Simulation summary

Q: What does r2SCAN give for CmCuZnP2 in P3m1?
A: The permittivity at 633 nm (ε1) is 14 and the permittivity at 633 nm (ε2) is 15.

Task: estimate the r2SCAN result for Ag3 Ga8 Ho3 in Immm, orthorhombic.
Answer: permittivity at 633 nm (ε1) 2.1 and permittivity at 633 nm (ε2) 34

Task: estimate the r2SCAN result for CaPdIn4 in Pmma.
Answer: permittivity at 633 nm (ε1) -19 and permittivity at 633 nm (ε2) 29

Q: What does r2SCAN give for K1 Na11 in P6/mmm, hexagonal?
A: The permittivity at 633 nm (ε1) is -7.9 and the permittivity at 633 nm (ε2) is 0.49.

Q: What does r2SCAN give for C4 Sc2 Ta3 in C2/m, monoclinic?
A: The permittivity at 633 nm (ε1) is 0.79 and the permittivity at 633 nm (ε2) is 15.

Q: What does r2SCAN give for Al3 Fe5 in Im3̄m, cubic?
A: The permittivity at 633 nm (ε1) is -2.8 and the permittivity at 633 nm (ε2) is 13.

Task: estimate the r2SCAN result for Ca1 Hf1 N4 Zr2 in Imma, orthorhombic.
Answer: permittivity at 633 nm (ε1) -4.1 and permittivity at 633 nm (ε2) 2.0

Task: estimate the r2SCAN+rVV10 result for Y4Ni3Bi8 in P-4m2.
Answer: permittivity at 633 nm (ε1) 0.15 and permittivity at 633 nm (ε2) 10